First-principles data

| crystal | symmetry | case | functional | remark | ionization energy [eV] | observed |
|---|---|---|---|---|---|---|
| (130) ScCuBaTe3 surface | Cmcm, orthorhombic | - | r2SCAN+rVV10 | - | 4.14 | - |
| (100) B1 barium oxide surface | - | - | PBEsol | - | 3.16 | BaO (Fm-3m): ionisation energy 5 eV (photoemission threshold) |
| (010) NbBa2N3 surface | C2/c, monoclinic | - | r²SCAN | - | 2.23 | - |
| Hg2TeS | P3m1 | (11-20) surface | r2SCAN+rVV10 | - | 5.17 | - |
| (10-11) CuNaTe surface | P63/mmc, hexagonal | - | r²SCAN | - | 3.62 | - |
| (100) orthorhombic lanthanum rhodate surface | - | - | r²SCAN | - | 4.32 | - |
| (010) Cd2MgTeSe2 surface | Cmc21, orthorhombic | - | r2SCAN+rVV10 | - | 6.06 | - |
| (110) AlTlSe2 surface | I4/mcm, tetragonal | - | r²SCAN | - | 4.98 | - |
| (011) beta-aluminum titanate surface | Cmcm, orthorhombic | - | r2SCAN+rVV10 | - | 7.19 | - |
| TiCoBi | F-43m | (110) surface, no spin | r2SCAN+rVV10 | - | 4.37 | - |
| (31-1) Ga4BaO7 surface | C2/c, monoclinic | - | r²SCAN | - | 6.40 | - |
| (110) Li8As2Se surface | Immm, orthorhombic | - | r2SCAN+rVV10 | - | 3.33 | - |
| (0001) NpHo6O12 surface | R-3, rhombohedral | - | r²SCAN | 4f levels left out | 5.64 | - |
| (100) InBa3As3 surface | Pnma, orthorhombic | - | r2SCAN+rVV10 | - | 2.84 | - |
| (001) GeSiTe3 surface | C2/c, monoclinic | - | r2SCAN+rVV10 | - | 5.43 | - |
| (0001) Bi4Sb2Te3 surface | P-3m1, trigonal | - | r2SCAN+rVV10 | - | 5.30 | - |
| AlTe | P-3m1 | (0001) surface | r2SCAN+rVV10 | - | 5.15 | - |
| pyrite FeS2 | Pa-3 | (100) surface, no spin | r²SCAN | - | 5.21 | - |
| (1-11) WHfO4 surface | P-1, triclinic | - | r²SCAN | - | 4.67 | - |
| (111) FeLiRb2F6 surface | Fm-3m, cubic | - | r2SCAN+U | - | 6.26 | - |
| LaMoO4 | C2/c | (010) surface | r²SCAN | - | 3.87 | - |
| (001) Sn2ZrF8 surface | P-1, triclinic | - | r2SCAN+rVV10 | - | 6.51 | - |
| (11-20) Zn4SrTe5 surface | P3m1, trigonal | - | r2SCAN+rVV10 | - | 5.01 | - |
| (010) beta-cadmium uranate surface | - | - | r²SCAN | - | 7.07 | - |